1. YSc2In2N5 (space group Cm), V_N× (next to 3 In and 3 Sc), 30-atom supercell, referenced to the pure elements: GGA-PBEsol formation enthalpy 2.33 eV
2. Cr4O4BrCl3, sheet: r2SCAN meta-GGA (remark: doubtful) CBM depth below vacuum 4.67 eV
3. ordered GaP0.5As0.5 (space group R3m), (11-20)-oriented surface, slab thickness = 9.7 Å: HSE06+D3(BJ)-ATM IP 5.53 eV
4. CdIn2S4 (cadmium thioindate) (space group I-4): MACE-MPA-0+D3(BJ) (machine-learned potential) ΔEf -0.67 eV atom⁻¹
5. PbGeSi6C6Sn2 (space group Pm): rVV10 avg. interlayer spacing 14.67 angstrom
6. Ag3Au2InSn2 (space group Pm): GGA-PBEsol average DOS within approximately ±0.4 eV of the Fermi level 0.328 states/eV per atom
7. 2H-tin(IV) sulfide (space group P-3m1), two-dimensional (2D) nanosheet, 1-layer-thick film: HSE06@PBE computed energy band gap 2.37 eV; vs lab value: SnS2 (P-3m1): band gap 2.27 eV (monolayer)
8. Sb2FeGaO6 (space group R3), Sn substituting for Sb (site 2 of 2), 1 in 6: PBEsol+U computed maximum bandgap in the neighbourhood of the Fermi energy 0.446 eV, computed HOMO-LUMO gap 0.000 eV
9. MnP2GeSe6, Ge_P× in a sheet, 30-atom supercell, referenced to the pure elements: GGA-PBE (remark: doubtful: it includes the strain energy of another functional's geometry) formation enthalpy -0.30 eV
10. Si2GeO6 (space group C2): rigid-ion Morse (force field) mixing enthalpy with respect to P3221 GeO2 and P3221 SiO2 7.774 meV per atom
11. RhCoAl2 (space group P4/mmm): GGA-PBE lowest Γ-point phonon frequency excluding acoustic modes (imaginary reported as negative) 164.9 cm⁻¹
12. HfSiO4 (space group I41/amd): GGA-PBEsol unit cell dimension a 6.600 angstrom, unit cell dimension c 5.981 angstrom, density 6.897 g/cm3, ⟨dNN⟩ 1.719 angstrom, shortest interatomic distance 1.640 angstrom; vs lab value: a = 6.57, c = 5.96 Å (hafnon), density 7 g/cm³ (hafnon, zircon type)